First-principles data

crystal; space group; case; functional; remark; E_surf [J m⁻²]
Mn₂HfWO₈; Cmmm, #65; (0 1 0) facet, 3.5 Å film; PET-OMat-S (machine-learned potential); not the ground state; 0.42
Rb₂P₂MnS₆; P2₁/c, #14; (0 1 0) facet, 18.3 Å film; MACE-MPA-0 (machine-learned potential); -; 0.14
TaW₂Mo₈; C2/m, #12; (1 1 0) facet, 8.3 Å film; HSE06; doubtful: it includes the strain energy of another functional's geometry; 3.64
ZrNiSi; I4/mmm, #139; (0 0 1) facet, 19.4 Å film; r²SCAN; -; 1.85
ZrTaC₂; P4/nmm, #129; (1 0 0) facet, 4.8 Å film; vdW-DF-cx; doubtful: it includes the strain energy of another functional's geometry; 3.85
Ag₄Zn₅; I4/mmm, #139; (1 0 0) facet, 16.5 Å film; r²SCAN; -; 1.10
Ti3NbRu4; P4/mmm; (110) surface, 10.8 Å film; GGA-PBEsol; -; 2.68
BaAgBiS₃; P2₁/m, #11; (0 1 0) facet, 8.2 Å film; r²SCAN; -; 0.48